Q: What does HSE06 give for the (010) face of K₄P₂S₆·4H₂O in P2₁/c, No. 14 (terminated by K over KS, from the bulk band edges)?
A: The VBM depth below vacuum is 5.16 eV.

Task: estimate the r2SCAN result for Si as a dilute alloying solute in Y₃NiIr₂In₃ in P6̄2m, No. 189 (remark: it replaces In; with a chemical potential of -0.73 eV for the replaced atom).
Answer: E_sol relative to the pure solute element -1.07 eV

Task: estimate the r2SCAN result for the complex formed by Cd incorporated on the Ga sublattice and Be in an interstitial position (Cd_{Ga}–Beᵢ) in GaN.
Answer: pairing energy for Cd_{Ga}⁻¹ + Beᵢ⁺² → (Cd_{Ga}-Beᵢ)⁺¹ (energy cost of separating the pair) 1.36 eV

Task: estimate the DD-RSH-CAM result for an O-site vacancy (v_{O}) in Mg₃V₂O₈ in R3̄m, No. 166 (18h site at (0.15, 0.85, 0.58)) (remark: further charges may be stable).
Answer: donor level (+1/0) above E_v 4.78 eV and donor level (+1/0) below E_c 2.14 eV

Q: What does r2SCAN with HSE06 band edges give for Si on Mg's site in MgSiAsP in Cc (in the growth that favours it most)?
A: The defect formation enthalpy with the Fermi energy at midgap is 1.30 eV.

Q: What does HSE06 give for the complex formed by antisite As on the Ga sublattice and C incorporated on the As sublattice (AsGa–CAs) in GaAs?
A: The pairing energy for E_F at the VBM (energy cost of separating the pair) is 0.52 eV, the pairing energy for E_F at midgap (energy cost of separating the pair) is 0.33 eV, the pairing energy for E_F at the CBM (energy cost of separating the pair) is 0.06 eV and the pairing energy for neutral defects (energy cost of separating the pair) is 1.11 eV.

Q: What does r2SCAN+U give for the (0001) surface of Ba3Ta2VO9 in P-3m1 (ending in half a plane of V over Ba)?
A: The vertical relaxation of surface vanadium (negative towards the centre of the slab) is -0.41 Å.

Task: estimate the r2SCAN result for the (001) face of T2-Mo₅SiB₂ (terminated by a half-occupied layer of Si over 2 Mo).
Answer: isotropic part of the surface stress tensor (positive for tension) 2.1 N/m

Task: estimate the r2SCAN+rVV10 with HSE06 band edges result for F vacancy in Ca5Bi3F in I4/mcm (in the growth that favours it most) (remark: further charges may be stable).
Answer: defect formation enthalpy with the Fermi energy at midgap 0.53 eV

Q: What does r2SCAN give for migration of the Pt interstitial in Ga₂O₃ (β-phase, 2+ charge state) (remark: this method missed its lab check)?
A: The barrier height for migration in the [0 1 0] direction is 1.21 eV.

Q: What does r2SCAN+rVV10 give for Li₂SeI₆ in R3̄, No. 148?
A: The d_NN(Se–I) is 2.83 Å and the d_NN(Li–I) is 2.93 Å.

Q: What does r2SCAN with HSE06 band edges give for antisite Al on the Mg sublattice (AlMg) in T2-MgAl₂C₂ in P3̄m1, No. 164?
A: The donor level (+1/0) above E_v is 2.48 eV and the donor level (+1/0) below E_c is 0.01 eV.